Calculated properties

orthorhombic LiSrGe2 [Pnma], r2SCAN structure, axes b < a < c
functional: PBEsol
ballistic conductance per area (across the (111) plane): 0.281 ×10¹⁵ S/m²

amorphous In-Zn oxide (In:Zn = 1:1), O atom (bonded to 3 In and 1 Zn; 3.70 Å from the defect) at interstitial H (charge +1; as a hydroxyl; nearest metals In at 2.6 Å, In at 2.6 Å, In at 2.7 Å, In at 2.8 Å and In at 2.8 Å)
functional: HSE06 on r²SCAN geometries
remark: such values missed their lab check; a learned potential made the glass; includes a lasting rearrangement of the glass
quadrupole coupling C_Q of ¹⁷O: 1.78 MHz

clean C54-TiSi2(001) with adsorbed B2H6, coverage 0.64 per nm², reacted: 1 of its B on 1 Ti, 1 of its B on 1 Si and 1 Ti, 3 of its H on 1 Ti, rearranged, and in the adsorbate 1 B-H bond opened
functional: optB88-vdW
remark: not checked against measurements; the thin slab distorts; the surface is metastable, as it has a lower form; other products may be lower
reactive adsorption energy from the gas (negative if exothermic): -1.34 eV

TiO2:Al,F (rutile, 1 Al_Ti + 1 F_O in 8 f.u.), lowest arrangement found, (001) film at +2% biaxial strain, space group Cm, the ideal rutile cell's axes a ≤ b
functional: r²SCAN+rVV10
remark: not checked against measurements; undoped rutile TiO2 comes out much too soft; includes local shifts around the defects
mean polar displacement of Ti along a: 0.021 Å
mean polar displacement of Ti along b: 0.021 Å
mean polar displacement of Ti along c: 0.050 Å

H⁻ + CF3CFCH channel in DEA to gaseous CF3CF=CH2, parent molecule: 2,3,3,3-tetrafluoropropene
functional: r²SCAN-D4//ωB97X-D3(BJ)
remark: not checked against measurements
thermochemical threshold energy at 0 K: 4.04 eV

cubic diamond (C), point defect N(i), charge -1, no free-carrier scattering, 1e20 defects/cm³
functional: PBEsol (partly with r²SCAN force constants) + T-matrix and Boltzmann transport
remark: the same calculation in r2SCAN missed its lab check on dopants that give free carriers; from a small supercell, whose images affect the defect strongly
reduction of the lattice thermal conductivity at 300 K: 62 %
added thermal resistivity at 300 K: 0.69 m K/kW

bare (110) face of molybdenum, bis(ethylcyclopentadienyl)ruthenium adsorbed on a full inhibitor layer of butylphosphonic acid (bound by BuPO3H2 → PC4H10O3* + ½ H2; 5.9 per nm²), 1.54 nm² cell, gas at 10 Pa
functional: transition-state theory on optB88-vdW//r²SCAN+rVV10
remark: not checked against measurements; with estimated vibrations
log10 of the equilibrium fractional coverage by the intact molecule, ignoring reactions (250 °C): -8.6

bare (0001) face of ruthenium, reaction Ta(NMe2)5 → Ta(NMe2)4* + NMe2* (Ta(NMe2)5 = pentakis(dimethylamido)tantalum) at a full inhibitor layer of butanethiol (bound by BuSH → C4H9S* + ½ H2; 5.7 per nm²), 1.57 nm² cell, gas at 10 Pa
functional: transition-state theory on rev-vdW-DF2//r²SCAN+rVV10
remark: not checked against measurements; a surface atom is drawn up, over an unknown barrier; from a constrained structure, not a true saddle; the top may be a constrained point on the way into the layer; with estimated vibrations
log10 of the rate constant of the reaction from the adsorbed state in s⁻¹ (250 °C): -55.5

cubic SiC [F-43m], O substituting for C at the (110) antiphase boundary, after sliding sideways from the ideal structure, charge 0
functional: r²SCAN
distance from O to its nearest atom (on the site nearest the fault plane): 1.737 Å
distance from O to its nearest atom (far from the fault): 1.884 Å
relaxation volume (far from the fault): 0.1 Å³

the gas-phase reaction AsH2(NEt2) → AsH3 + EtN=CHMe
functional: ωB97M-V//PBE0-D3(BJ)
remark: not checked against measurements
reaction enthalpy at 298 K: 37.1 kJ/mol
Gibbs energy of reaction at 298 K and 1 bar: -12 kJ/mol
Gibbs energy of reaction at 500 K and 1 bar: -46 kJ/mol
Gibbs energy of reaction at 700 K and 1 bar: -80 kJ/mol

single layer of MoS2 in which 0.7 S per nm² have been exchanged for O, 1.40 nm² cell
functional: HSE06//r²SCAN+rVV10
shift of the vacuum level from the unmodified surface (against the potential deep in the slab): 0.08 eV

non-crystalline Al2O3 with 7.2 surface OH groups per square nanometer, isopropoxodimethylaluminium adsorbed, 1.11 nm² cell, gas at 10 Pa
functional: transition-state theory on HSE06-D3(BJ)//r²SCAN+rVV10
remark: not checked against measurements; includes a surface proton's move; one patch of a glass that a learned potential made; the slab has a lower form
log10 of the equilibrium fractional coverage by the intact molecule, ignoring reactions (250 °C): 0.0

the aqueous cleavage of the Si-O bond of Si(OPO(OH)2)(OSiH3)2-OSiH3 (a cluster model of SiO2) by water, 3 further explicit waters, in pure water, associative path
functional: ωB97M-V/SMD//B3LYP-D4
remark: this method missed its lab check
gas-phase electronic part of the Gibbs energy barrier at 25 °C: 110.4 kJ/mol
continuum solvation part of the Gibbs energy barrier at 25 °C: -66.3 kJ/mol
zero-point part of the Gibbs energy barrier at 25 °C: 6.2 kJ/mol
thermal enthalpy part of the Gibbs energy barrier at 25 °C: -5.6 kJ/mol
entropic (-TΔS) part of the Gibbs energy barrier at 25 °C: 15.9 kJ/mol

an antiparallel bilayer of H-MoTe2 midway between AbA BaB and AbA CbC stacking, sites lettered from the bottom, anions in capitals
functional: r²SCAN+rVV10
remark: not checked against measurements
energy relative to AbA BaB stacking: 34.33 meV per unit cell
interlayer spacing between the facing atomic planes: 3.727 Å

interstitial Cl in amorphous InGaZnO4 (cooled at 3 K/ps), mean over sites, Fermi level at the conduction band minimum, against ½Cl2
functional: HISS
remark: a learned potential made the glass; not checked against measurements
formation energy (charge -1): -1.05 eV

zinc-blende ZnS [F-43m], Sn on Zn's site, net spin 0 μB at charge +2 and 1 μB at charge +1
functional: DD-r²SCAN
remark: such values missed their lab check
vertical emission energy if radiative (electron capture at charge +2): 1.29 eV
vertical photoionization energy (electron release from charge +1): 2.82 eV
vertical emission energy if radiative (hole capture at charge +1): 1.12 eV
vertical photoionization energy (hole release from charge +2): 2.65 eV

the reaction SiCH3* + H* → CH4* + Si* on Ni(111)
functional: rev-vdW-DF2
C-Si distance in the transition state (breaking bond): 2.19 Å
C-H distance in the transition state (forming bond): 1.44 Å
magnitude of the transition state's imaginary frequency (rigid slab): 1208 cm-1
net Bader charge on the adsorbate in the transition state: 0.57 e
zero-point correction to the forward barrier: -0.07 eV

diamond cubic Si [Fd-3m], Mo on Si's site, neutral, 2 unpaired electrons, 1e20 defects/cm³
functional: r²SCAN + T-matrix and Boltzmann transport
remark: this method missed its lab check; leaves out scattering by the defect's spin or reorientation
lattice thermal conductivity at 300 K (free paths limited by boundaries to 20 nm): 12.9 W/(m K)
lattice thermal conductivity at 300 K (free paths limited by boundaries to 100 nm): 24.1 W/(m K)
lattice thermal conductivity at 300 K (free paths limited by boundaries to 1000 nm): 37.0 W/(m K)

beta-Si3N4, (Va(N) + Ti(Si)) complex, charge -3, spin 1, on the N site with 3 Si at a mean 1.74 Å, about Cs symmetry, nucleus: Ti with 3 N at 2.02 to 2.11 Å and 2 Si at 2.48 Å, part of the defect and with the most spin
functional: HSE06
remark: transition-metal guests' couplings missed their lab check; the ground state is unsure; much of the isotropic part may be the PAW potential's error; the orbital term is left out, and may be large
principal ⁴⁷Ti hyperfine value (smallest in size): 5.73 MHz
principal ⁴⁷Ti hyperfine value (middle in size): 15.6 MHz
principal ⁴⁷Ti hyperfine value (largest in size): 23.8 MHz
core-polarization part of the isotropic ⁴⁷Ti hyperfine coupling: 32.1 MHz

C2 adsorbed on Ru/Si-terminated CsCl-type RuSi(110)
functional: RPBE//rev-vdW-DF2
remark: the same calculation in rev-vdW-DF2 missed its lab check
formation energy (against CH4(g) and H2(g)): 4.92 eV

monoclinic β polymorph of Ga2O3 (C2/m) with Ga-site Zr doping (site fraction 4.17%, dopant density 1.6×10²¹/cm³), periodic array of neutral dopants, site beside 6 O, at the undoped r2SCAN lattice, site symmetry m, no spin-orbit coupling
functional: r²SCAN
remark: not checked against measurements
Fermi level above the conduction band edge (undoped host with as many electrons in rigid bands): 1.358 eV
density of states at the Fermi level (undoped host with as many electrons in rigid bands): 2.3e+21 per eV per cm³

V_O + H near the interface of a-SiO2 on a-InGaZnO4 (model 2), 6.6 Å into the amorphous InGaZnO4 from interface 1
functional: HISS
remark: one site in one model; a metastable level in HSE06; the passivant doesn't stay bonded at the defect; the same calculation in HSE06 missed its lab check
transition level above valence band of amorphous InGaZnO4 (+2/+1): 2.45 eV

dissociative (e,2e) reaction of gas-phase As(O)H2 leading to neutral AsH2 and the O⁺ ion
functional: CCSD(T)//ωB97X-D3(BJ)
remark: not checked against measurements
thermochemical threshold energy at 0 K: 16.78 eV

rock salt AlN with Sc on 41.7% of the cation sites, stress-free, one quasi-random Al28Sc20N48 cell
functional: HSE06 on r²SCAN+rVV10 geometries
remark: the same calculation in r2SCAN+rVV10 missed its lab check
energy relative to the wurtzite phase: -10.0 meV per formula unit

diamond-cubic Ge [Fd-3m], point defect Li(Ge), charge -1, 2 unpaired electrons, no free-carrier scattering, 1e20 defects/cm³, 300 K, relaxation-time approximation
functional: r²SCAN + T-matrix and Boltzmann transport
remark: this method missed its lab check on dopants that give free carriers; leaves out scattering by the defect's spin or reorientation; rough, as its electronic state depends on the k-points; rough, as an atom is too loosely held to be harmonic
phonon frequency (below which 50% of the heat is carried): 0.85 THz
phonon mean free path (below which 50% of the heat is carried): 720 nm

Rh3Ga5 [P-1], r2SCAN structure, axes a < b < c
functional: LAK + Boltzmann transport with a constant relaxation time
remark: the same calculation in r2SCAN missed its lab check on Hall coefficients for a constant mean free path; a component's sign depends on the scattering that is assumed
ordinary weak-field Hall coefficient at 295 K (negative if electron-like) (averaged over directions): 27.2 ×10⁻¹⁰ m³/C

the gas-phase oxidative addition Ru(CO)4 + HCl → RuHCl(CO)4
functional: PBE0-D3(BJ)//ωB97X-D3(BJ)
remark: the same calculation in ωB97M-V missed its lab check on activation energies; part of the path wasn't followed, so the barrier may be higher
transition-state enthalpy at 298 K (relative to the separated reactants, singlet path): -16.9 kJ/mol

interstitial Na in organosilicate glass (SiCOH) where methyl groups number one-third of the Si atoms, charge 0, mean over cells
functional: HSE06 on r²SCAN geometries
remark: not checked against measurements; the glass is a bond-switching model; charge or spin leaves the guest in some cells
barrier to migrate 10 Å from its lowest site: 0.52 eV

SiO2 (amorphous, free surface OH: 1.4 nm⁻²), etch step (*O)3Si(OH) + HF(g) + H2O(g) → (*O)3SiF + H2O(g) + H2O(g) (HF replacing OH, with H2O as the proton's relay), at the Si that starts bonded to O at 1.62, O at 1.64, O at 1.64 and O at 1.66 Å, whose 1.62 Å bond breaks, 1.45 nm² cell
functional: RPBE//r²SCAN+rVV10
remark: not checked against measurements; a lower adsorbed state, with the proton already passed, may exist; one patch of a glass that a learned potential made; one site of one small amorphous model; the surface is metastable, as it has a lower form
co-adsorption energy of both molecules before reaction (negative if bound): -0.06 eV

bare Cu(111), reaction Hf(NO3)4 → HfN4O12* (with its ring open) at a full inhibitor layer of butanethiol (bound by BuSH → C4H9S* + ½ H2; 6.1 per nm²), less one molecule per cell,, 1.48 nm² cell, gas at 10 Pa
functional: transition-state theory on optB88-vdW//r²SCAN+rVV10
remark: not checked against measurements; from a constrained structure, not a true saddle; the adsorbed precursor is ionized, so this holds only at about one per cell; the inhibitors move aside, over an unknown barrier; the top may be a constrained point on the way into the layer; with estimated vibrations
log10 of the net rate per site in s⁻¹, ignoring competing reactions (150 °C): -13.8
log10 of the net rate per site in s⁻¹, ignoring competing reactions (250 °C): -11.1
log10 of the net rate per site in s⁻¹, ignoring competing reactions (350 °C): -9.4

SiH4/F-covered AlN(0001), 3 F per 4 top Al, coverage 1.00 per nm², intact
functional: ωB97M-V//r²SCAN+rVV10
remark: not checked against measurements; the slab has an unscreened polarization field; a bond of the surface opens
adsorption energy (negative if bound): -0.72 eV

SiH3CH3 adsorbed on the W (110) facet
functional: detailed balance with unit sticking on optB88-vdW//rev-vdW-DF2
remark: the same calculation in rev-vdW-DF2 missed its lab check on binding energies
log10 of the desorption rate constant in s⁻¹ (200 °C): -11.2
log10 of the desorption rate constant in s⁻¹ (300 °C): -6.4
log10 of the desorption rate constant in s⁻¹ (400 °C): -3.0